TM predicts that CuIn (P63/mmc) has a ΔE_f of 0.07 eV/atom.
PET-OMat-S (machine-learned potential) gives LiNaGa2S4 (I-4) a ΔE_f of -0.98 eV/atom.
DFT-LDA predicts that Ga2AlP2As (P-3m1) (remark: doubtful: it includes the strain energy of another functional's geometry) has a ΔE_f of -0.15 eV/atom.
r2SCAN meta-GGA predicts that Ca2Mg3Al (R-3m) has a ΔE_f of -0.16 eV/atom.
r²SCAN+D3(BJ)-ATM predicts that Ti2ZnN (R-3m) has a ΔE_f of -1.17 eV/atom.
SevenNet-l3i5 (machine-learned potential) predicts that KRb3Cl4F4 (Amm2) has a ΔE_f of -1.85 eV/atom.
DFT (PBEsol) gives ZrCoNiZn (F-43m) a ΔE_f of -0.33 eV/atom.
r2SCAN meta-GGA predicts that Lu3AuO6 (P-1) has a ΔE_f of -2.98 eV/atom.
DFT (PBEsol) predicts that ZnGa2SnN4 (I-42m) has a ΔE_f of -0.30 eV/atom.
PET-OMat-S (machine-learned potential) predicts that TiTaMo2 (F-43m) has a ΔE_f of -0.06 eV/atom.
HSE06 hybrid DFT predicts that YTiNO2 (I212121) has a ΔE_f of -2.88 eV/atom.
DFT-LDA predicts that TaMoCo2 (Cmmm) has a ΔE_f of -0.08 eV/atom.
DFT (PBEsol) predicts that Be2MgHgSe4 (I-4) has a ΔE_f of -0.73 eV/atom.
r2SCAN meta-GGA gives NaIn2GaCl4 (P2/m) a ΔE_f of -1.13 eV/atom.
r²SCAN+SOC gives LaRhAu2 (I4/mmm) a ΔE_f of -0.63 eV/atom.
HSE06 hybrid DFT gives NaLiScMnSe4 (P2/m) a ΔE_f of -1.34 eV/atom.
r²SCAN+rVV10 gives Sn3S5Se (Cm) (remark: doubtful: it includes the strain energy of another functional's geometry) a ΔE_f of -0.57 eV/atom.
HSE06 hybrid DFT predicts that SrAlGaS4 (I222) has a ΔE_f of -1.45 eV/atom.
rVV10 gives WVS3Te (P3m1) a ΔE_f of -0.67 eV/atom.
DFT (PBEsol) gives TiSi4C5 (I-4) a ΔE_f of -0.16 eV/atom.
SevenNet-l3i5 (machine-learned potential) predicts that TiCoCu (Cmcm) has a ΔE_f of -0.32 eV/atom.
PET-OMat-S (machine-learned potential) gives Ni8Sn (I4/mmm) a ΔE_f of -0.04 eV/atom.
r2SCAN meta-GGA gives Ti5Rh3 (P4/mmm) a ΔE_f of -0.70 eV/atom.
HSE06 hybrid DFT predicts that RuRh2Pt (I-4m2) (remark: doubtful: it includes the strain energy of another functional's geometry) has a ΔE_f of 0.02 eV/atom.